Computed values

formula & space group & system & method & remark & result \\
\hline
β-SeO$_{2}$ & Pmc2$_{1}$, orthorhombic & Fe dopant on a Se site (site 2 of 2), 1 in 8 & revM06 & - & calculated largest energy gap near the Fermi level 3.893 eV; calculated highest occupied to lowest unoccupied eigenvalue gap 3.893 eV; total spin moment per cell 4 Bohr magnetons; maximum site-projected spin moment 3.634 Bohr magnetons \\
YScIn$_{2}$N$_{4}$ & P2/m, monoclinic & neutral In vacancy (site 1 of 2), 32-atom cell & PBEsol & doubtful: the moment doesn't fit the electron count, so bands are partly filled on this k-mesh & calculated largest energy gap near the Fermi level 1.543 eV; calculated highest occupied to lowest unoccupied eigenvalue gap 0.000 eV \\
Ag2In2SO3 & Pm & - & HSE06 & - & calculated largest energy gap near the Fermi level 0.444 eV; calculated highest occupied to lowest unoccupied eigenvalue gap 0.444 eV \\
YCd$_{2}$SbO$_{6}$ & R3, rhombohedral & - & GW (G₀W₀@HSE06) & - & calculated largest energy gap near the Fermi level 3.914 eV; calculated highest occupied to lowest unoccupied eigenvalue gap 3.914 eV \\
InAl$_{2}$As$_{3}$ & P3m1, trigonal & neutral As vacancy (site 3 of 6), 36-atom cell & HSE06 & - & calculated largest energy gap near the Fermi level 0.363 eV; calculated highest occupied to lowest unoccupied eigenvalue gap 0.000 eV; maximum site-projected spin moment 0.077 Bohr magnetons \\
Ge$_{2}$Si & P31m, trigonal & - & HSE06 & - & calculated largest energy gap near the Fermi level 0.951 eV; calculated highest occupied to lowest unoccupied eigenvalue gap 0.951 eV \\
Ni$_{2}$GeO$_{4}$ & I4$_{1}$/amd, tetragonal & Bi dopant on a Ge site, 1 in 4 & HSE06 & - & calculated largest energy gap near the Fermi level 0.973 eV; calculated highest occupied to lowest unoccupied eigenvalue gap 0.542 eV; total spin moment per cell 15.01 Bohr magnetons; maximum site-projected spin moment 1.698 Bohr magnetons \\
YInSe$_{3}$ & P3m1, trigonal & neutral Se vacancy (next to 1 In), 35-atom cell & M05-2X & - & calculated largest energy gap near the Fermi level 4.445 eV; calculated highest occupied to lowest unoccupied eigenvalue gap 4.445 eV \\